Relaxed structures from a DFT study of these cases:
- the reaction Hf* + N2H4(g) → Hf(N2H4)* at a top Hf atom (originally bonded to 6 F) on HfF4(100)
- the reaction Hf(N2H4)* + 4 F* → Hf vacancy + HfF4(N2H4)(g) at a top Hf atom (originally bonded to 6 F) on HfF4(100)
- the reaction Hf* + 4 F* → Hf vacancy + HfF4(g) at a top Hf atom (originally bonded to 6 F) on HfF4(100)
- the reaction Hf* + 4 F* + N2H4(g) → Hf vacancy + HfF4(N2H4)(g) at a top Hf atom (originally bonded to 6 F) on HfF4(100)
- the etch reaction HfF4(s) + N2H4(g) → HfF4(N2H4)(g) of bulk HfF4 (C2/c)
- a top Hf atom (originally bonded to 6 F) carrying 1 N2H4 on HfF4(100)

They can include metastable forms and reference structures, such as a clean host or a free molecule. Learned potentials proposed many of the starting structures, and made any amorphous part.

A slab (128 F, 4 H, 32 Hf and 2 N atoms), relaxed in r2SCAN+rVV10 with the first 54 atoms held:
166
Lattice="12.5099 0 0 -3.1301 12.1119 0 0 0 32.5" pbc="T T F"
F 6.862 3.337 6
F -0.847 4.198 6.009
F -0.958 9.393 6
F 3.844 10.254 6.009
F 12.185 1.041 6.611
F 3.534 3.062 6.595
F 4.365 7.097 6.611
F 8.224 9.118 6.595
F 9.27 5.714 6.898
F 1.45 11.769 6.898
F 7.005 0.626 7.086
F -0.815 6.682 7.086
F 9.272 3.13 7.294
F 1.452 9.186 7.294
Hf 7.364 2.529 7.61
Hf 10.753 4.718 7.566
Hf -0.456 8.585 7.61
Hf 2.933 10.774 7.566
F 1.586 2.205 8.095
F 6.276 8.261 8.095
F 4.196 5.037 8.199
F 8.885 11.093 8.199
F 5.468 2.561 8.308
F 10.158 8.617 8.308
F 11.482 2.902 8.389
F 3.661 8.958 8.389
Hf -0.117 1.059 8.47
Hf 3.429 3.119 8.461
Hf 4.573 7.115 8.47
Hf 8.118 9.175 8.461
F 7.421 4.031 8.985
F -0.319 5.206 9.028
F -0.399 10.087 8.985
F 4.371 11.262 9.028
F 1.973 4.347 9.243
F 6.662 10.404 9.243
F 10.512 0.708 9.254
F 3.602 1.217 9.28
F 8.157 1.512 9.276
F 6.129 6.044 9.302
F 2.691 6.764 9.254
F 8.292 7.274 9.28
F 0.337 7.568 9.277
F -1.691 12.1 9.302
F 9.638 5.04 9.384
F 1.818 11.096 9.384
F 0.243 1.979 10.409
F 4.248 3.604 10.396
Hf 7.881 5.522 10.368
Hf 1.084 5.927 10.354
F 4.932 8.034 10.41
F 8.938 9.661 10.396
Hf 0.06 11.578 10.368
Hf 5.774 11.983 10.354
F 7.153 0.314 11.409
F 6.286 4.603 11.405
F 2.782 5.404 11.414
F -0.665 6.354 11.417
F -1.54 10.654 11.413
F 7.47 11.46 11.421
F 4.664 0.403 11.494
F 2.285 0.916 11.521
F 9.43 1.511 11.524
F 8.66 3.914 11.472
F 0.613 4.202 11.45
F 9.349 6.438 11.521
F 6.979 6.986 11.511
F 1.622 7.569 11.51
F 0.834 9.973 11.462
F 5.299 10.264 11.456
Hf 0.916 2.273 12.339
Hf 4.385 4.43 12.31
Hf 5.605 8.328 12.331
Hf 9.078 10.482 12.313
F 0.002 0.389 12.361
F 2.785 3.08 12.352
F 4.694 6.451 12.354
F 7.469 9.149 12.365
F 5.168 2.573 12.734
F 11.42 2.57 12.711
F 3.607 8.635 12.702
F 9.85 8.623 12.74
F 2.506 10.812 13.05
Hf 5.954 0.711 13.099
F 7.553 2.064 13.112
Hf 9.429 2.874 13.131
F 10.343 4.75 13.084
Hf 10.661 6.766 13.124
F -0.267 8.123 13.072
Hf 1.612 8.918 13.122
F 0.898 3.617 13.928
F 5.715 4.767 13.904
F 5.583 9.671 13.942
F -2.119 10.809 13.927
F 4.46 11.828 13.932
F 4.022 0.511 13.988
F 9.742 0.974 14.022
F 1.629 1.216 14.032
F 8.097 4.188 14.04
F 3.184 4.89 13.968
F -0.216 5.791 13.967
F 8.739 6.58 14.035
F 1.918 7.036 14.02
F 6.331 7.289 14.017
F 0.259 10.224 14.024
F 7.869 10.956 13.993
F 6.063 1.452 15.035
F -1.703 7.539 15.045
F 2.362 9.276 15.019
F 10.191 3.188 15.056
Hf 1.457 5.262 15.1
Hf 7.14 5.703 15.101
Hf 6.108 11.332 15.059
Hf -0.658 11.73 15.09
F 2.299 3.608 16.042
F 8.296 0.791 16.113
F 5.346 6.047 16.097
F 6.998 9.714 16.064
F -2.464 12.101 16.12
F 6.716 3.923 16.18
F -0.169 4.417 16.16
F 8.892 5.202 16.233
F 0.532 6.831 16.182
F -1.086 9.989 16.223
F 4.55 10.501 16.19
F 1.127 11.261 16.185
F 2.821 1.118 16.444
F 2.827 5.989 16.414
F 7.497 7.203 16.456
F 7.428 12.094 16.489
Hf 6.843 2.008 16.947
Hf 10.459 4.108 16.974
Hf -0.91 8.059 16.982
F 3.616 8.292 16.993
Hf 2.667 10.12 16.98
F 4.834 2.428 17.056
F 9.562 8.424 17.087
F 11.503 2.275 17.182
F 8.773 2.876 17.235
F 10.906 6.118 17.335
F 0.96 8.981 17.286
F 6.219 0.091 17.397
Hf 12.029 0.429 17.833
Hf 7.651 8.831 17.838
Hf 2.853 2.66 17.87
Hf 4.277 6.493 17.885
F 5.762 7.916 18.124
F 9.012 10.546 18.111
F 3.873 4.469 18.177
F 1.292 1.147 18.402
F 1.384 3.703 18.502
F 6.643 10.209 18.705
F 6.763 2.474 18.799
F -1.003 8.251 18.848
F 2.83 10.061 18.847
F 10.438 4.057 18.851
N 6.202 5.427 18.85
H 7.112 5.875 18.949
H 6.299 4.42 18.985
F 2.796 6.881 19.012
F 8.077 7.652 19.301
F 11.135 0.677 19.461
F 3.644 2.035 19.473
N 5.306 5.987 19.854
H 5.79 6.685 20.411
H 4.931 5.261 20.455

A slab (128 F, 4 H, 32 Hf and 2 N atoms), relaxed in r2SCAN+rVV10 with the first 54 atoms held:
166
Lattice="12.5099 0 0 -3.1301 12.1119 0 0 0 32.5" pbc="T T F"
F 6.862 3.337 6
F -0.847 4.198 6.009
F -0.958 9.393 6
F 3.844 10.254 6.009
F 12.185 1.041 6.611
F 3.534 3.062 6.595
F 4.365 7.097 6.611
F 8.224 9.118 6.595
F 9.27 5.714 6.898
F 1.45 11.769 6.898
F 7.005 0.626 7.086
F -0.815 6.682 7.086
F 9.272 3.13 7.294
F 1.452 9.186 7.294
Hf 7.364 2.529 7.61
Hf 10.753 4.718 7.566
Hf -0.456 8.585 7.61
Hf 2.933 10.774 7.566
F 1.586 2.205 8.095
F 6.276 8.261 8.095
F 4.196 5.037 8.199
F 8.885 11.093 8.199
F 5.468 2.561 8.308
F 10.158 8.617 8.308
F 11.482 2.902 8.389
F 3.661 8.958 8.389
Hf -0.117 1.059 8.47
Hf 3.429 3.119 8.461
Hf 4.573 7.115 8.47
Hf 8.118 9.175 8.461
F 7.421 4.031 8.985
F -0.319 5.206 9.028
F -0.399 10.087 8.985
F 4.371 11.262 9.028
F 1.973 4.347 9.243
F 6.662 10.404 9.243
F 10.512 0.708 9.254
F 3.602 1.217 9.28
F 8.157 1.512 9.276
F 6.129 6.044 9.302
F 2.691 6.764 9.254
F 8.292 7.274 9.28
F 0.337 7.568 9.277
F -1.691 12.1 9.302
F 9.638 5.04 9.384
F 1.818 11.096 9.384
F 0.243 1.979 10.409
F 4.248 3.604 10.396
Hf 7.881 5.522 10.368
Hf 1.084 5.927 10.354
F 4.932 8.034 10.41
F 8.938 9.661 10.396
Hf 0.06 11.578 10.368
Hf 5.774 11.983 10.354
F 7.157 0.301 11.415
F 6.29 4.597 11.417
F 2.775 5.402 11.424
F -0.669 6.389 11.399
F -1.533 10.652 11.411
F 7.47 11.453 11.413
F 4.663 0.397 11.505
F 2.287 0.918 11.52
F 9.435 1.509 11.523
F 8.663 3.915 11.472
F 0.606 4.205 11.456
F 9.351 6.437 11.507
F 6.977 6.978 11.525
F 1.614 7.581 11.499
F 0.843 9.965 11.45
F 5.31 10.256 11.452
F 0 0.388 12.344
Hf 0.913 2.268 12.336
Hf 4.389 4.426 12.306
F 4.691 6.444 12.341
Hf 5.607 8.325 12.336
Hf 9.078 10.479 12.308
F 2.78 3.081 12.352
F 7.48 9.133 12.384
F 5.167 2.577 12.743
F 11.418 2.577 12.704
F 3.613 8.645 12.691
F 9.867 8.622 12.735
Hf 5.958 0.714 13.114
F 7.549 2.064 13.089
Hf 9.426 2.871 13.13
F 10.32 4.756 13.107
Hf 10.653 6.764 13.127
F -0.254 8.119 13.147
Hf 1.617 8.924 13.111
F 2.526 10.812 13.056
F -0.157 5.75 13.818
F 0.898 3.583 13.948
F 5.697 4.773 13.939
F 2.006 7.03 13.946
F 5.586 9.681 13.932
F -2.125 10.804 13.919
F 4.033 0.536 14
F 9.729 0.989 14.031
F 1.613 1.194 14.028
F 3.199 4.873 13.975
F 8.659 6.564 13.962
F 0.283 10.275 13.962
F 7.869 10.985 13.966
F 4.465 11.837 13.955
F 8.083 4.157 14.059
F 6.245 7.276 14.065
Hf 1.447 5.295 15.017
F 2.363 9.278 15.04
F 6.089 1.449 15.05
F 10.212 3.191 15.051
Hf 7.146 5.695 15.106
F -1.763 7.377 15.062
Hf 6.126 11.326 15.067
Hf -0.659 11.716 15.079
F 0.508 6.946 15.917
F 7.039 9.735 16.022
F 2.27 3.675 16.055
F -1.01 9.89 16.118
F 8.318 0.778 16.163
F 6.765 3.921 16.216
F -0.172 4.53 16.158
F 8.93 5.209 16.194
F 4.549 10.48 16.177
F 1.102 11.288 16.183
F -2.408 12.022 16.166
F 5.372 5.971 16.289
F 10.596 0.018 16.45
F 2.828 1.167 16.402
F 2.736 6.069 16.417
F 7.551 7.221 16.379
Hf 6.889 2.018 16.983
Hf 10.472 4.105 16.96
Hf 2.656 10.2 16.95
F 11.558 2.286 17.081
F 4.871 2.438 17.092
Hf -0.862 8.018 17.065
F 3.618 8.353 17.124
F 9.601 8.439 17.051
F 8.821 2.898 17.285
F 1.011 8.995 17.279
F 6.201 0.077 17.369
F 10.865 6.132 17.424
Hf 12.036 0.445 17.818
Hf 2.902 2.694 17.84
Hf 7.668 8.782 17.837
Hf 4.156 6.555 17.889
F 3.949 4.527 18.1
F 5.878 7.67 18.099
F 8.943 10.573 18.123
F 1.268 1.288 18.339
H 0.719 5.635 18.329
F 1.516 3.858 18.551
N 0.648 6.62 18.591
F 6.509 10.134 18.553
F 6.866 2.194 18.847
F 10.685 4.013 18.83
F -1.08 8.666 18.839
F 2.732 10.048 18.843
N 1.996 7.001 18.993
H 1.981 8.014 19.134
F 11.141 0.753 19.432
F 3.605 1.986 19.436
H 0.062 6.638 19.425
F 8.288 7.904 19.385
F 4.387 6.499 19.774
H 2.195 6.59 19.904

A slab (128 F, 4 H, 32 Hf and 2 N atoms), relaxed in r2SCAN+rVV10 with the first 54 atoms held:
166
Lattice="12.5099 0 0 -3.1301 12.1119 0 0 0 32.5" pbc="T T F"
F 6.862 3.337 6
F -0.847 4.198 6.009
F -0.958 9.393 6
F 3.844 10.254 6.009
F 12.185 1.041 6.611
F 3.534 3.062 6.595
F 4.365 7.097 6.611
F 8.224 9.118 6.595
F 9.27 5.714 6.898
F 1.45 11.769 6.898
F 7.005 0.626 7.086
F -0.815 6.682 7.086
F 9.272 3.13 7.294
F 1.452 9.186 7.294
Hf 7.364 2.529 7.61
Hf 10.753 4.718 7.566
Hf -0.456 8.585 7.61
Hf 2.933 10.774 7.566
F 1.586 2.205 8.095
F 6.276 8.261 8.095
F 4.196 5.037 8.199
F 8.885 11.093 8.199
F 5.468 2.561 8.308
F 10.158 8.617 8.308
F 11.482 2.902 8.389
F 3.661 8.958 8.389
Hf -0.117 1.059 8.47
Hf 3.429 3.119 8.461
Hf 4.573 7.115 8.47
Hf 8.118 9.175 8.461
F 7.421 4.031 8.985
F -0.319 5.206 9.028
F -0.399 10.087 8.985
F 4.371 11.262 9.028
F 1.973 4.347 9.243
F 6.662 10.404 9.243
F 10.512 0.708 9.254
F 3.602 1.217 9.28
F 8.157 1.512 9.276
F 6.129 6.044 9.302
F 2.691 6.764 9.254
F 8.292 7.274 9.28
F 0.337 7.568 9.277
F -1.691 12.1 9.302
F 9.638 5.04 9.384
F 1.818 11.096 9.384
F 0.243 1.979 10.409
F 4.248 3.604 10.396
Hf 7.881 5.522 10.368
Hf 1.084 5.927 10.354
F 4.932 8.034 10.41
F 8.938 9.661 10.396
Hf 0.06 11.578 10.368
Hf 5.774 11.983 10.354
F 7.152 0.33 11.402
F 8.674 3.902 11.445
F 0.599 4.201 11.445
F 6.295 4.598 11.42
F 2.767 5.389 11.416
F -0.661 6.373 11.41
F -1.537 10.65 11.413
F 7.458 11.452 11.434
F 4.663 0.395 11.501
F 2.282 0.912 11.523
F 9.429 1.507 11.525
F 9.355 6.441 11.506
F 6.978 6.982 11.515
F 1.63 7.571 11.513
F 0.851 9.971 11.451
F 5.292 10.264 11.471
F -0.006 0.385 12.35
Hf 0.914 2.274 12.331
Hf 4.385 4.426 12.309
F 4.679 6.444 12.309
Hf 5.602 8.324 12.334
Hf 9.074 10.479 12.315
F 2.786 3.072 12.351
F 7.47 9.137 12.363
F 5.179 2.575 12.742
F 11.422 2.562 12.716
F 3.615 8.638 12.746
F 9.859 8.628 12.734
Hf 5.962 0.711 13.106
F 7.556 2.074 13.145
Hf 9.433 2.877 13.121
F 10.368 4.75 13.06
Hf 10.661 6.769 13.114
F -0.267 8.135 13.088
Hf 1.606 8.926 13.121
F 2.519 10.814 13.081
F 0.891 3.626 13.915
F 8.101 4.25 13.937
F 5.674 4.78 13.935
F -0.201 5.805 13.941
F -2.134 10.82 13.921
F 4.518 11.821 13.87
F 4.008 0.546 13.973
F 9.751 0.982 14.023
F 1.598 1.227 14.031
F 3.172 4.891 13.954
F 8.744 6.597 13.989
F 1.926 7.039 14.011
F 6.261 7.238 14.005
F 5.632 9.634 13.991
F 0.249 10.276 13.96
F 7.864 10.908 14.031
F 6.078 1.339 15.055
F 10.14 3.219 15.054
Hf 1.446 5.267 15.076
Hf 7.17 5.693 15.075
F -1.698 7.504 15.053
F 2.261 9.268 15.05
Hf 6.103 11.339 15.068
Hf -0.66 11.748 15.068
F 2.277 3.636 16.032
F 6.804 3.815 16.044
F -0.195 4.455 16.126
F 4.433 10.507 16.099
F -2.428 12.063 16.137
F 8.3 0.75 16.169
F 8.866 5.231 16.241
F 0.575 6.843 16.199
F 7.533 7.36 16.196
F -1.053 9.957 16.157
F 1.085 11.293 16.186
F 5.533 5.895 16.343
F 10.62 0.107 16.368
F 2.813 1.163 16.415
F 2.882 6.007 16.357
F 6.847 9.866 16.363
Hf 6.858 2.006 16.978
F 4.856 2.454 17.028
Hf 10.447 4.13 16.99
Hf -0.89 8.059 16.98
F 3.503 8.307 17.03
Hf 2.617 10.172 16.989
F 11.546 2.33 17.148
F 9.608 8.481 17.094
F 8.801 2.877 17.272
F 10.903 6.135 17.329
F 6.179 0.092 17.419
F 0.938 9.016 17.353
Hf 12.026 0.474 17.79
Hf 2.887 2.69 17.855
Hf 4.217 6.552 17.861
F 5.737 7.953 17.942
Hf 7.713 8.68 17.874
F 8.825 10.589 18.045
F 3.932 4.503 18.112
F 1.275 1.206 18.382
F 1.455 3.775 18.505
F 6.783 2.377 18.823
F 8.119 7.036 18.792
F -1.007 8.235 18.848
F 2.877 10.07 18.848
F 10.522 4.062 18.858
F 2.958 6.849 19.24
F 11.014 0.685 19.355
F 3.65 2.001 19.436
H 6.564 5.9 19.365
F 7.088 9.453 19.502
N 5.573 5.952 19.61
H 5.338 5.04 19.997
H 6.053 7.711 20.453
N 5.521 6.89 20.733
H 4.551 7.185 20.811

A slab (128 F, 4 H, 32 Hf and 2 N atoms), relaxed in r2SCAN+rVV10 with the first 54 atoms held:
166
Lattice="12.5099 0 0 -3.1301 12.1119 0 0 0 32.5" pbc="T T F"
F 6.862 3.337 6
F -0.847 4.198 6.009
F -0.958 9.393 6
F 3.844 10.254 6.009
F 12.185 1.041 6.611
F 3.534 3.062 6.595
F 4.365 7.097 6.611
F 8.224 9.118 6.595
F 9.27 5.714 6.898
F 1.45 11.769 6.898
F 7.005 0.626 7.086
F -0.815 6.682 7.086
F 9.272 3.13 7.294
F 1.452 9.186 7.294
Hf 7.364 2.529 7.61
Hf 10.753 4.718 7.566
Hf -0.456 8.585 7.61
Hf 2.933 10.774 7.566
F 1.586 2.205 8.095
F 6.276 8.261 8.095
F 4.196 5.037 8.199
F 8.885 11.093 8.199
F 5.468 2.561 8.308
F 10.158 8.617 8.308
F 11.482 2.902 8.389
F 3.661 8.958 8.389
Hf -0.117 1.059 8.47
Hf 3.429 3.119 8.461
Hf 4.573 7.115 8.47
Hf 8.118 9.175 8.461
F 7.421 4.031 8.985
F -0.319 5.206 9.028
F -0.399 10.087 8.985
F 4.371 11.262 9.028
F 1.973 4.347 9.243
F 6.662 10.404 9.243
F 10.512 0.708 9.254
F 3.602 1.217 9.28
F 8.157 1.512 9.276
F 6.129 6.044 9.302
F 2.691 6.764 9.254
F 8.292 7.274 9.28
F 0.337 7.568 9.277
F -1.691 12.1 9.302
F 9.638 5.04 9.384
F 1.818 11.096 9.384
F 0.243 1.979 10.409
F 4.248 3.604 10.396
Hf 7.881 5.522 10.368
Hf 1.084 5.927 10.354
F 4.932 8.034 10.41
F 8.938 9.661 10.396
Hf 0.06 11.578 10.368
Hf 5.774 11.983 10.354
F 7.152 0.322 11.406
F 0.612 4.202 11.45
F 6.288 4.601 11.417
F 2.781 5.4 11.412
F -0.667 6.356 11.412
F -1.536 10.653 11.41
F 7.468 11.457 11.418
F 4.666 0.402 11.495
F 2.286 0.916 11.521
F 9.428 1.508 11.527
F 8.664 3.909 11.458
F 9.348 6.442 11.515
F 6.977 6.98 11.521
F 1.623 7.569 11.511
F 0.841 9.976 11.465
F 5.297 10.262 11.454
Hf 0.915 2.272 12.335
Hf 4.384 4.429 12.312
F 4.69 6.449 12.345
Hf 5.604 8.327 12.334
Hf 9.077 10.483 12.309
F 0.002 0.389 12.35
F 2.785 3.078 12.355
F 7.47 9.142 12.366
F 5.171 2.576 12.747
F 11.42 2.572 12.707
F 3.606 8.634 12.706
F 9.852 8.627 12.733
Hf 5.959 0.71 13.103
F 7.553 2.071 13.129
Hf 9.429 2.877 13.128
F 10.344 4.754 13.074
Hf 10.657 6.771 13.117
F -0.268 8.126 13.065
Hf 1.612 8.92 13.124
F 2.51 10.813 13.068
F 0.89 3.617 13.926
F 5.686 4.78 13.934
F 5.589 9.666 13.939
F -2.116 10.812 13.92
F 4.492 11.83 13.898
F 4.007 0.515 13.97
F 9.757 0.986 14.025
F 1.61 1.22 14.033
F 8.09 4.221 13.992
F 3.169 4.899 13.959
F -0.217 5.791 13.952
F 8.733 6.594 14.026
F 1.91 7.04 14.02
F 6.292 7.272 14.043
F 0.264 10.222 14.029
F 7.874 10.961 13.983
F 6.065 1.387 15.046
F -1.7 7.535 15.036
F 2.367 9.267 15.031
F 10.166 3.206 15.054
Hf 1.44 5.263 15.086
Hf 7.15 5.695 15.101
Hf 6.117 11.334 15.055
Hf -0.66 11.737 15.082
F 2.299 3.629 16.034
F 8.308 0.79 16.116
F 6.757 3.863 16.123
F 6.999 9.73 16.052
F -2.454 12.085 16.132
F -0.177 4.421 16.155
F 8.88 5.199 16.232
F 0.527 6.824 16.183
F -1.069 9.995 16.215
F 4.533 10.511 16.158
F 1.123 11.281 16.18
F 5.435 5.955 16.269
F 2.817 1.136 16.426
F 2.83 6.023 16.382
F 7.53 7.24 16.403
F 10.569 -0.001 16.478
Hf 6.864 1.999 16.963
F 4.851 2.405 17.041
Hf 10.455 4.114 16.985
Hf -0.913 8.066 16.978
F 3.664 8.332 17.035
Hf 2.659 10.152 16.975
F 9.576 8.469 17.063
F 11.505 2.282 17.159
F 8.792 2.876 17.271
F 10.887 6.13 17.325
F 0.972 8.98 17.266
F 6.223 0.076 17.404
Hf 12.031 0.444 17.828
Hf 7.652 8.805 17.835
Hf 2.891 2.676 17.852
Hf 4.187 6.526 17.895
F 3.989 4.48 18.09
F 8.947 10.561 18.128
F 5.839 7.715 18.174
F 1.283 1.225 18.372
F 1.5 3.805 18.515
F 6.529 10.134 18.636
F 6.775 2.388 18.813
F -0.984 8.254 18.842
F 2.805 10.052 18.843
F 10.51 4.058 18.857
F 2.725 6.889 19.043
F 8.204 7.769 19.335
F 11.151 0.698 19.461
F 3.649 2.043 19.462
H 6.268 4.416 19.511
H 7.041 5.881 19.613
N 5.061 5.973 19.942
N 6.341 5.281 20.042
H 4.392 5.392 20.444
H 5.159 6.805 20.524

A molecule (4 F, 4 H, 1 Hf and 2 N atoms), relaxed in r2SCAN+rVV10:
11
pbc="F F F"
Hf -1.203 -0.668 0.362
F -2.476 -1.874 1.115
F -0.113 -1.884 -0.637
F -2.361 0.482 -0.627
F -0.407 0.042 1.951
N 0.413 0.815 -0.559
N 1.789 0.487 -0.161
H 0.277 1.787 -0.293
H 0.421 0.833 -1.576
H 1.902 -0.488 -0.43
H 1.758 0.468 0.856
